First-principles data

gas-phase dissociation AuMe2(PMe3) → AuMe(PMe3) + CH3 by r²SCAN-D4//ωB97X-D3(BJ) (remark: not checked against measurements) => bond dissociation energy at 0 K 0.24 eV
AsO2F → AsOF + O (gas phase) by CCSD(T)//ωB97X-D3(BJ) (remark: not checked against measurements) => bond dissociation energy at 0 K 2.74 eV
the gas-phase dissociation MgH(NHMe) → Mg(NHMe) + H by r²SCAN-D4//ωB97X-D3(BJ) (remark: not checked against measurements) => bond dissociation energy at 0 K 2.83 eV
the gas-phase dissociation CN → N + C, parent molecule: cyano radical by CCSD(T)//ωB97X-D3(BJ) (remark: not checked against measurements) => bond dissociation energy at 0 K 7.55 eV
gas-phase GaH(PH3) fragmentation yielding GaH and PH3 by CCSD(T)//ωB97X-D3(BJ) (remark: not checked against measurements) => bond dissociation energy at 0 K 0.18 eV
gas-phase dissociation Rh(acac)3 → Rh(acac)2 + acac, acac: acetylacetonato by ωB97M-V//ωB97X-D3(BJ) (remark: not checked against measurements) => bond dissociation energy at 0 K 2.85 eV
AlCl(NiPr2) → Al(NiPr2) + Cl (gas phase) by r²SCAN-D4//ωB97X-D3(BJ) (remark: not checked against measurements) => bond dissociation energy at 0 K 3.61 eV
CuBr2 → CuBr + Br (gas phase) by ωB97M-V//ωB97X-D3(BJ) (remark: not checked against measurements; the double hybrid and the other functionals disagree) => bond dissociation energy at 0 K 1.97 eV
gas-phase dissociation GeHEt2 → GeHEt + C2H5 by PBE0-D3(BJ)//ωB97X-D3(BJ) (remark: not checked against measurements) => bond dissociation energy at 0 K 2.00 eV
gas-phase dissociation BMe(NH2)2 → B(NH2)2 + CH3 by CCSD(T)//ωB97X-D3(BJ) (remark: not checked against measurements) => bond dissociation energy at 0 K 4.46 eV
gas-phase dissociation MoOCl(OMe) → MoO(OMe) + Cl by r²SCAN-D4//ωB97X-D3(BJ) (remark: not checked against measurements) => bond dissociation energy at 0 K 4.36 eV
the gas-phase dissociation MoOClI → MoOI + Cl by B2GP-PLYP-D3(BJ)//ωB97X-D3(BJ) (remark: not checked against measurements) => bond dissociation energy at 0 K 4.51 eV
gas-phase dissociation SiCl(NMe2)2 → Si(NMe2)2 + Cl by B2GP-PLYP-D3(BJ)//ωB97X-D3(BJ) (remark: not checked against measurements) => bond dissociation energy at 0 K 2.89 eV
the gas-phase dissociation AsCl2(NEtMe) → AsCl2 + NEtMe by B2GP-PLYP-D3(BJ)//ωB97X-D3(BJ) (remark: not checked against measurements) => bond dissociation energy at 0 K 2.59 eV
gas-phase dissociation tBu-amd → (CH3)3CNCNC(CH3)3 + CH3, parent molecule: the neutral radical of the N,N'-di-tert-butylacetamidinato ligand by B2GP-PLYP-D3(BJ)//ωB97X-D3(BJ) (remark: not checked against measurements) => bond dissociation energy at 0 K 0.35 eV
gas-phase dissociation SiH(OEt) → SiH + OEt by B2GP-PLYP-D3(BJ)//ωB97X-D3(BJ) (remark: not checked against measurements; a structure keeps a stray imaginary mode) => bond dissociation energy at 0 K 4.64 eV
MoOBr3 → MoOBr2 + Br (gas phase) by ωB97M-V//ωB97X-D3(BJ) (remark: not checked against measurements) => bond dissociation energy at 0 K 2.54 eV
CrF4 → CrF3 + F (gas phase) by ωB97M-V//ωB97X-D3(BJ) (remark: not checked against measurements) => bond dissociation energy at 0 K 3.70 eV
WOCl4 → WCl4 + O (gas phase) by B2GP-PLYP-D3(BJ)//ωB97X-D3(BJ) (remark: not checked against measurements) => bond dissociation energy at 0 K 6.39 eV
the gas-phase dissociation TiCl2(NMe2) → TiCl(NMe2) + Cl by B2GP-PLYP-D3(BJ)//ωB97X-D3(BJ) (remark: not checked against measurements) => bond dissociation energy at 0 K 4.96 eV
PH2 → PH + H (gas phase) by r²SCAN-D4//ωB97X-D3(BJ) (remark: not checked against measurements) => bond dissociation energy at 0 K 3.25 eV
AsH2Cl → AsH2 + Cl (gas phase) by ωB97M-V//ωB97X-D3(BJ) (remark: not checked against measurements) => bond dissociation energy at 0 K 3.13 eV
AlFBr2 → AlFBr + Br (gas phase) by ωB97M-V//ωB97X-D3(BJ) (remark: not checked against measurements) => bond dissociation energy at 0 K 4.21 eV
GeH(GeH3) → Ge(GeH3) + H (gas phase) by CCSD(T)//ωB97X-D3(BJ) (remark: not checked against measurements) => bond dissociation energy at 0 K 2.90 eV